| Formula | System | Theory | Remark | a$_{iso}$(²⁷Al) [MHz] | ²⁷Al dipolar hyperfine coupling b (A$_{∥}$ = a$_{iso}$ + 2b) [MHz] |
|---|---|---|---|---|---|
| sapphire (Al$_{2}$O$_{3}$) | Na$_{\mathrm{Al}}$, charge -1, spin 1/2, about C1 symmetry, nucleus: Al with 6 O at 1.86 to 1.97 Å, 2.92 Å from the atom with the most spin | HSE06 | the isotropic part lacks core polarization | -6.60 | 0.69 |
| AlN | Ge$_{\mathrm{Al}}$–Si$_{\mathrm{Al}}$ center, charge +1, spin 1/2, about Cs symmetry, nucleus: Al with 4 N at 1.88 to 1.90 Å, 3.13 Å from the atom with the most spin, mean of 2 alike | PBEsol on HSE06 geometries | this charge is never the stable one; the isotropic part lacks core polarization | -7.94 | 0.37 |